crystal, space group, experimental value, functional, remark, E_form [eV/atom]
monoclinic Sn4Ge10SiC, No. 6, -, r2SCAN meta-GGA, doubtful: it includes the strain energy of another functional's geometry, 0.3
alpha-MoB2, No. 191, "formation enthalpy -0.332 eV/atom (hexagonal, 298 K)", SevenNet-0 (machine-learned potential), -, -0.4
monoclinic Mo2S3Se, No. 6, -, PET-OMat-S+D3(BJ) (machine-learned potential), -, -0.9
NiPt3Ge2Si2, Pm, -, GGA-PBE, -, -0.5
rhombohedral FeCoSi4, No. 166, -, MACE-MPA-0 (machine-learned potential), -, -0.4
monoclinic In5GaSe6, No. 8, -, r²SCAN+D3(BJ), -, -0.7
ScAuGe, P63mc, -, GGA-PBEsol, -, -0.8
tetragonal ZrTaO4, No. 109, -, GGA-PBEsol, -, -3.0